DFT results

Q: What does PBEsol ΔSCF on HSE06 geometries give for a Ga atom (bonded to 5 O at 1.82 to 2.03 Å; 4.1 Å from the defect's centre; 2.2 Å into the amorphous InGa3Zn2O8 from the interface) at C on O's site with added H (charge +4; spin moment 1 μB; 1.0 Å into the amorphous InGa3Zn2O8 from the interface) in a stack of bilayer of a-HfO2 on top of a-InGa3Zn2O8 (remark: atoms' shifts narrowly missed their lab check; one small model of the interface; includes a wider rearrangement of the stack; atoms move off their sites; a lower structure may be missing)?
A: The initial-state contribution to the Ga 2p core-level shift relative to the mean line position inside defect-free amorphous InGa3Zn2O8 is 0.05 eV and the total minus initial-state Ga 2p BE shift, both measured from the mean line inside the amorphous InGa3Zn2O8 with the defect absent is -0.11 eV.

Q: What does r2SCAN ΔSCF give for the v_N–v_Ga complex in gallium nitride (GaN) (charge 0, atom: Ga with 3 N at 1.86 to 1.88 Å, 2.3 Å from the defect) (remark: such values missed their lab check, which had only other elements)?
A: The Ga 2p initial-state CLS vs. defect-free bulk is 1.18 eV.